Simulation summary

When YNi4In (F-43m) is calculated with GGA-PBEsol (remark: without LO-TO splitting), the ω_max(Γ) is 303 1/cm.